First-principles data

Formula & Symmetry & Case & Theory & Remark & Result \\
\hline
Tb3Cu3Sb4 & I-43d & point defect V_Tb, in the growth that favours it most & r2SCAN with HSE06 band edges & - & formation energy for E_F in the middle of the band gap 1.56 eV \\
Nb2VO6 (001) surface & P4_2/mnm & top layer a half-occupied layer of VO2, then NbO2 & r²SCAN & - & surface formation energy 1.45 J m-2 \\
MnFe5Al6 (010) surface & Cmmm & top layer Fe2Al2, then MnFeAl2 & r²SCAN & - & magnetic moment within the atomic spheres of the uppermost Fe atoms 2.72 μB; magnetic moment within the atomic spheres of the uppermost Mn atoms 3.19 μB \\
sulvanite copper niobium selenide (100) surface & - & top layer a half-occupied layer of Cu, then 2 Se, from the bulk band edges & r²SCAN & - & E_vac − E_VBM 4.70 eV \\
ordered In0.5Al0.5Sb & P-4m2 & point defect V_In & r2SCAN+rVV10 with HSE06 band edges & - & zero-phonon line energy E_ZPL for capture of a hole by the defect with charge -3 0.81 eV; Franck–Condon shift for hole capture at charge -3 0.10 eV; ⟨ħω⟩ (h⁺ capture, initial q = -3) 20 meV; lower bound on the Huang–Rhys factor S for hole capture in charge state -3 4.9; ΔE_b (classical, nonradiative hole capture, q = -3) 1.27 eV; luminescence band maximum for radiative capture of a hole by the defect with charge -3 0.71 eV \\
C6H5Cl3KNO5Ru & P-1 & - & r2SCAN+rVV10 & - & E_exfol 19.0 meV/Å²; per-atom exfoliation energy 30 meV per atom; monolayer ionization energy 6.04 eV; E_vac − E_CBM (monolayer) 3.72 eV \\
Rb2PdH4 (100) surface & P4_2/mnm & top layer H, then Rb2PdH2, from the bulk band edges & r²SCAN & - & E_vac − E_VBM 4.84 eV \\
monoclinic double perovskite Sr2InNbO6 & - & point defect Ti_Nb & r2SCAN with HSE06 band edges & further charges may be stable & zero-phonon transition energy for electron capture by the q = 0 defect 4.11 eV; Franck–Condon relaxation energy on electron trapping by the 0 charge state 1.08 eV; mean phonon energy ħω for electron capture at q = 0 54 meV; Huang–Rhys factor S (lower bound, electron capture, q = 0) 19.9; classical electron capture barrier for charge state 0 2.13 eV; photoluminescence peak energy for radiative recombination of a conduction-band electron with the defect in charge state 0 3.03 eV \\
Mg3MoN4 & Pmn2_1 & point defect V_Mg, site 2a at 0 0.16 0 & r2SCAN with HSE06 band edges & further charges may be stable & unpaired-spin count for q = -1 1; unpaired-spin count for q = -2 0.00 \\
alpha-aluminium oxide & - & nearest-neighbor V_O–Ge_Al pair & HSE & Ge_Al–v_O(-3) can rearrange into a lower defect; Ge_Al–v_O can rearrange into a lower defect & triple acceptor level (2-/3-) above E_v 7.03 eV; triple acceptor level (2-/3-) below E_c 1.08 eV \\
CsKZrS3 & C2/c & point defect Ba_K & r2SCAN+rVV10 with HSE06 band edges & further charges may be stable & emission bandwidth at 300 K for hole capture by a center of charge 0 0.41 eV \\
2H-tungsten diselenide & - & point defect N_Se & r2SCAN+rVV10 with HSE06 band edges & - & acceptor ionization energy (0/1-) 0.28 eV; acceptor level (0/1-) below E_c 1.22 eV \\